We ran LAK with a full core hole on r2SCAN geometries on an O atom (neighbours Ga at 1.87 Å (which has 4 O), Zn at 1.97 Å (4 O), In at 2.13 Å (5 O)) in a-InGaZnO (In:Ga:Zn = 3:1:2) (defect-free quenched configuration #5, spectral broadening 1 eV, measured ZnO peak used as the energy calibration standard) (remark: not checked against measurements; a learned potential made the glass) and found that its O K-edge absorption cross section at the 1st of 4 peaks is 1.00 Mb, its O K-edge XAS peak cross-section (peak 2 of 4) is 0.88 Mb, its O K-edge XANES intensity at the top of peak 3 of 4 (as a cross section) is 0.74 Mb and its maximum cross-section of the 4th of 4 peaks in the O K-edge absorption spectrum is 0.44 Mb. When a V_N-Ti_Si pair in β-Si3N4 (N site with Si coordination number 3 and average bond distance 1.73 Å, supercell moment 0 μB for charge +1, 1 μB for charge 0) is calculated with DD-r2SCAN + one-dimensional multiphonon theory with HSE06 coupling (remark: depends on where the coupling is taken; such values missed their lab check badly, and real capture can be far faster), the hole-capture cross section of the 0 charge state at 300 K, direct multiphonon process is 2.6e-20 cm². We ran HSE06 on r2SCAN geometries on an In atom (bonded to 6 O at 2.09 to 2.37 Å) in a-InGaZnO (In:Ga:Zn = 5:1:3) (non-defective cell, melt-quench realization 5) (remark: such values missed their lab check, which had only other elements; a learned potential made the glass) and found that its ¹¹⁵In C_Q is -285 MHz. We ran ωB97M-V/SMD//B3LYP-D4 on aqueous Si-N scission of Si(NH2)(OH)2-N(SiH3)2 (SiN cluster model) by 2 HF (associative route in 1 M pre-associated etchant with 3 extra explicit solvent waters) (remark: this method missed its lab check) and found that its Int3 adduct free energy vs. free reactants (25 °C) is -45.3 kJ/mol, its Gibbs free energy of the fourth transition state (3 H transfers) relative to the separated reactants at 25 °C is -6.2 kJ/mol, its G(INT4, adduct) − G(separated reactants) at 25 °C is -58.9 kJ/mol, its G_rel of the 5th TS (Si-N bond scission, T = 25 °C, referenced to separated reactants) is -44.4 kJ/mol and its G(product complex) − G(separated reactants) at 25 °C is -94.0 kJ/mol. We ran r2SCAN+rVV10 on lone Cr adatom on a suspended 1H-MoS2 sheet, one layer thick, strained 6% in biaxial tension, with two nearest S vacancies on opposite surfaces (remark: not checked against measurements; assumes that the spin changes freely; leaving the opening costs more) and found that its barrier to cross the sheet from its landing position is 0.95 eV. We ran HSE06 on Pd_Ta in B-Ta2O5 and found that its photoluminescence linewidth at 300 K for recombination of a valence-band hole with the defect in charge state -2 is 0.72 eV. We ran rev-vdW-DF2 with HSE06 band edges on In on Mg's site in MgZn7Se8 in F-43m (an ordered alloy, with the pure elements as reservoirs) (remark: not checked against measurements) and found that its ΔHf (EF = E_VBM + Eg/2) is 1.57 eV and its lowest-formation-energy charge state at midgap is 1 e. When a N_O-La_Zr pair in ordered Hf0.5Zr0.5O2 in Pc, monoclinic (polar orthorhombic phase, Hf and Zr in alternate (001) planes, charge +1, spin 1/2, on the O site with 2 Hf and 2 Zr at a mean 2.19 Å, about C1 symmetry, nucleus: Zr with 6 O at 1.97 to 2.25 Å and 1 N at 2.17 Å, 2.17 Å from the atom with the most spin) is calculated with r2SCAN on HSE06 geometries (remark: the isotropic part lacks core polarization; in a test radical the isotropic part was over 25% off the all-electron value), the ⁹¹Zr dipolar hyperfine term T (A∥ = a_iso + 2T) is 0.37 MHz. When Pd_Hf in m-HfO2 (charge -3, spin 1/2, about C1 symmetry, nucleus: Hf with 7 O at 1.95 to 2.29 Å, 3.67 Å from the atom with the most spin) is calculated with PBEsol on HSE06 geometries, the net spin within the atom's Voronoi cell is 0.011 electrons. We ran HSE06-D3(BJ)//r2SCAN+rVV10 on the reaction O-H* + Al(NMe2)3 → O-Al(NMe2)2* + HNMe2 (first ligand exchange) on hydroxylated α-cristobalite SiO2(101) (single silanols, 4.9 OH/nm²) (simulation box cross-sectional area: 1.63 nm2) (remark: r2SCAN+rVV10 missed its lab check on barriers; no saddle was found; the barrier from the intact adsorbed state is unknown; the path ends above the lowest product, and the step's own rise may be far lower) and found that its overall kinetic barrier (largest E_later − E_earlier over all pairs of states, counting desorption) is 1.78 eV. When an O atom (bonded to 1 In and 3 Zn; 3.55 Å from the defect) at an O vacancy with one H 2.2 Å away (charge -1; as H on metal; the missing O was bonded to 3 In and 1 Ga; the metals nearest to the vacant site are Ga at 1.6 Å, In at 2.2 Å, In at 2.5 Å, In at 2.5 Å and Ga at 3.4 Å) in a-InGaZnO (In:Ga:Zn = 2:1:2) is calculated with r²SCAN (remark: such values missed their lab check; a learned potential made the glass; it may ionize in a larger cell; metals trap two of the electrons, and in HSE06 such forms are almost never as stable as charge +1; the sign means little, as η is near 1), the C_Q(¹⁷O) is -2.44 MHz and the quadrupolar asymmetry is 1. We ran PBEsol ΔSCF on HSE06 geometries on an In atom (bonded to 6 O at 2.05 to 2.35 Å; 3.6 Å from the defect's centre; 2.4 Å into the amorphous InGa3Zn2O8 from the interface) at an O vacancy with added 2 H (charge +4; 1.0 Å into the amorphous HfO2 from the interface) in a stack of non-crystalline HfO2 layer over a non-crystalline InGa3Zn2O8 underlayer (remark: atoms' shifts narrowly missed their lab check; one small model of the interface; includes a wider rearrangement of the stack; the passivant doesn't stay bonded at the defect) and found that its change in the same atom's In 3d binding energy on introducing the defect is 0.48 eV, its In 3d initial-state shift referenced to the same atom without the defect is 0.43 eV and its final-state relaxation contribution to the In 3d BE shift vs. the same atom with no defect is 0.05 eV. When Cr_Ge in alpha-Ge (at the measured lattice, charge 0, spin 1, about Td symmetry, nucleus: Cr with 4 Ge at 2.47 to 2.48 Å, part of the defect and with the most spin) is calculated with PBEsol on HSE06 geometries (remark: transition-metal guests' couplings missed their lab check; may be spin-contaminated; the orbital term is left out, and may be large), the isotropic component of the chromium-53 hyperfine tensor is 11.9 MHz and the chromium-53 anisotropic hyperfine coupling T (A∥ = a_iso + 2T) is 0.00 MHz. We ran RPBE on r2SCAN geometries on vacancy-assisted Zn migration in PtAl2 in Fm-3m, cubic (substitutional on the Al site, paired with V_Al) (remark: the same calculation in r2SCAN missed its lab check) and found that its extrinsic diffusion activation energy (fixed vacancy concentration) is 0.86 eV. When the reaction Ru(dmbd)(CO)3* → Ru(CH3C(CH2)C(CH2)CH2)(CO)3* + H* on Ru(10-15) (dmbd: 2,3-dimethylbutadiene) is calculated with harmonic transition-state theory on optB88-vdW//rev-vdW-DF2 (remark: the same calculation in rev-vdW-DF2 missed its lab check on barriers; it probably has a faster way to split), the log10 k_fwd (s⁻¹) at 200 °C is 7.9, the log10 k_fwd (s⁻¹) at 300 °C is 8.7, the log10 k_fwd (s⁻¹) at 400 °C is 9.2 and the log10 of the reverse rate constant in s⁻¹ at 300 °C, per site at unit coverages is 7.0. When Ir_Al in alpha-Al2O3 in R-3c, rhombohedral (charge +1, spin 1/2, about C3 symmetry, nucleus: Al with 6 O at 1.81 to 2.07 Å, 2.72 Å from the atom with the most spin) is calculated with HSE06, the e²qQ/h of ²⁷Al is 7.41 MHz, the η_EFG is 0.00, the net spin within the atom's Voronoi cell is 0.001 electrons and the d-orbital spin population in the atom's PAW sphere is -0.001 electrons. We ran ωB97X-D3(BJ) on the associated product pair Pt(acac)I + SiH2IOC(CH3)(CHC(CH3)(O)) of the gas-phase ligand exchange between Pt(acac)2 and SiH2I2 (singlet; acac: acetylacetonate) and found that its Mayer bond order of the extra platinum–hydrogen bond connecting the two reactant fragments is 0.56 and its Hirshfeld partial charge summed over the first reactant's atoms is 0.08 e. We ran HSE06 on r2SCAN geometries on an O atom (bonded to 3 Ga and 1 Zn; 3.04 Å from the defect) at an O vacancy (charge 0; the missing O was bonded to 2 Ga and 1 Zn; nearest metals Ga at 1.5 Å, Ga at 1.6 Å, Zn at 2.2 Å, Zn at 3.6 Å and Zn at 3.6 Å) in a-InGaZnO (In:Ga:Zn = 1:4:1) (remark: such values missed their lab check; a learned potential made the glass) and found that its C_Q(¹⁷O) is -2.23 MHz. We ran RPBE//rev-vdW-DF2 on the decomposition of surface-bound Si3H8 to surface-bound SiH3SiHSiH3 and H on Si-terminated PtSi(011) (b < a < c) bearing an Cl precoverage of 6.3 per nm² (slab area 1.58 × 10⁻¹⁴ cm² per cell) (remark: the surface itself rearranges) and found that its Ea,rev (from separately adsorbed products) is 0.55 eV and its TS energy vs. gas-phase reactant is 2.08 eV. We ran LC-ωPBE on a Ge dangling bond (O_3≡Ge•) near the nitrided GeO2/Ge(001) interface (5.1 Å into the amorphous GeO2 from interface 1, total charge 0, reaction: Ge• + H2O → Ge-OH + H) (remark: one path at one site in one model; the released atom ends up bonded, not free; an end point may not be fully relaxed; not checked against measurements) and found that its energy of the reaction-path starting point relative to the neutral dangling bond and H2O at infinite separation is -0.11 eV. We ran binary-encounter-Bethe (BEB) theory on Hartree-Fock orbitals with an ωB97M-V threshold on gaseous As(SiMe3)Cl2 (name: dichloro(trimethylsilyl)arsine) (remark: this method missed its lab check) and found that its maximum total electron-impact ionization cross section is 21.5 Å². When the aqueous equilibrium [As(C3H2O4)(OH)4]⁻ ⇌ [AsO2(C3H2O4)(OH)]²⁻ + H2O + H⁺ (ligand, in any protonation state: malonate) is calculated with DLPNO-CCSD(T)/CBS//B3LYP-D4 plus ωB97M-V/SMD solvation with no outer waters and a literature proton hydration energy (remark: the same calculation in ωB97M-V/SMD missed its lab check; the method's mean absolute error on like measurements is 4.4 log units), the ionisation constant pKa at 25 °C is 4.4. We ran r2SCAN with HSE06 band edges on Ag_Al in cubic AlP and found that its q_max (stable charge states) is 1 e and its minimum stable charge state is -2 e. We ran ωB97M-V/SMD//B3LYP-D4 with no outer waters and a literature proton hydration energy on the acid dissociation [Zr(C2O4)2(H2O)4] ⇌ [Zr(C2O4)2(OH)(H2O)3]⁻ + H⁺ in water (ligand, in any protonation state: oxalate) (remark: this method missed its lab check; the method's mean absolute error on like measurements is 4.1 log units) and found that its ionisation constant pKa at 25 °C is -0.4 and its ΔG°_rxn(25 °C) is -2.4 kJ/mol. When HCN(a) → CH(a) + N(a) on Si-terminated NbSi2(10-12) predosed to a coverage of 3.9 Cl atoms/nm² (slab area 1.53 × 10⁻¹⁴ cm² per cell) is calculated with harmonic transition-state theory on RPBE//rev-vdW-DF2 (remark: the barrier may be far too high, as the path may not begin at the reactant's lowest pose), the log10 k_fwd (s⁻¹) at 200 °C is 2.0, the log10 k_fwd (s⁻¹) at 300 °C is 4.0, the log10 k_fwd (s⁻¹) at 400 °C is 5.4 and the log10 of the reverse rate constant in s⁻¹ at 300 °C, per site at unit coverages is -4.1. When Te on O's site in monoclinic ZrO2 in P21/c (charge +1, spin 1/2, on the O site with 3 Zr at a mean 2.09 Å, about C1 symmetry, nucleus: Zr with 6 O at 2.04 to 2.31 Å and 1 Te at 2.71 Å, 2.71 Å from the atom with the most spin) is calculated with r2SCAN on HSE06 geometries (remark: this charge is never the stable one; the sign means little, as η is near 1), the ⁹¹Zr quadrupole coupling constant CQ is 25.9 MHz. When a Ga_i-P_N pair in wurtzite GaN (net magnetization 1 μB (q = +2), 0 μB (q = +1)) is calculated with r²SCAN (remark: one charge is never the lowest (negative U); this method missed its lab check), the charge-state transition level (2+/1+) referenced to the VBM is 1.34 eV and the charge-state transition level (2+/1+) under the CBM is 1.02 eV. When a Sn_Ga-N_As pair in ZB GaAs (charge 0, spin 1/2, about C3v symmetry, nucleus: As with 4 Ga at 2.46 Å, 8.27 Å from the atom with the most spin, mean of 3 alike) is calculated with r2SCAN on HSE06 geometries (remark: a mean over unlike nuclei or directions; the isotropic part lacks core polarization; in a test radical the isotropic part was over 25% off the all-electron value), the ⁷⁵As isotropic hfcc is 58.2 MHz and the b(⁷⁵As) (anisotropic hf term, A∥ = a + 2b) is 5.11 MHz. When the recoil ejection of S from the surface of (111)-oriented copper with 13.7 × 10¹⁴ sulfur atoms/cm² added to its bare surface (single recoil event of 7.492 eV, outermost S knocked outward at 0° to the surface normal, 4 S-Cu bonds to the substrate, 0.66 nm² supercell at 0 K) is calculated with r2SCAN molecular dynamics, the mag. moment on the S (atomic spheres, 127.1 fs) is 1.07 Bohr magnetons. We ran r²SCAN on the 24 Zn atoms in amorphous Ga-Zn oxide (Ga:Zn = 2:1) (defect-free, quenched sample 8) (remark: such values missed their lab check; a learned potential made the glass) and found that its average magnitude of the ⁶⁷Zn quadrupole coupling constant C_Q over all Zn atoms is 25.1 MHz, its mean abs(C_Q) of ⁶⁷Zn (3 sites, Zn–O CN = 3) is 51.8 MHz and its mean abs(C_Q) of ⁶⁷Zn (20 sites, Zn–O CN = 4) is 20.8 MHz. We ran TASK on an O vacancy near the interface of amorphous Al2O3 on cubic bixbyite In2O3(001) (a-Al2O3 side, 5.1 Å from interface 2, site with 3 Al nearest neighbors) (remark: one site in one model; shallow levels aren't counted; a nearby site is lower; a lower state of another sort isn't counted; the defect moves or rebonds away from this site; a lower structure may be missing) and found that its energetically favored defect charge across the full bandgap of bixbyite In2O3 is 2 e. When a Ga atom (bonded to 5 O; 3.94 Å from the defect) at an O vacancy holding one H (charge -1; as H on metal; the missing O was bonded to 2 In and 2 Zn; nearest metals Zn at 1.9 Å, In at 2.2 Å, In at 2.3 Å, Zn at 2.3 Å and Zn at 3.0 Å) in a-InGaZnO (In:Ga:Zn = 3:1:1) is calculated with LAK on r2SCAN geometries (remark: such values missed their lab check; a learned potential made the glass; it may ionize in a larger cell; metals trap two of the electrons, and in HSE06 such forms are almost never as stable as charge +1), the gallium-71 quadrupolar coupling C_Q is 14.1 MHz.